Computed values

r²SCAN with HSE06 band edges predicts that the F_{O} defect in Ge3O4 (space group P4_2/mbc) (site 8g at 0.33 0.83 0.25) has a charge-state transition level (+/−) referenced to the VBM of 1.94 eV and a charge-state transition level (+/−) under the CBM of 1.23 eV. DD-RSH-CAM predicts that the Vac_{S} defect in As2SeS2 (space group P2_1/c) (site 4e at 0.37 0.63 0.38) (remark: further charges may be stable) has a charge-state transition level (2+/0) referenced to the VBM of 0.58 eV and a charge-state transition level (2+/0) under the CBM of 1.37 eV.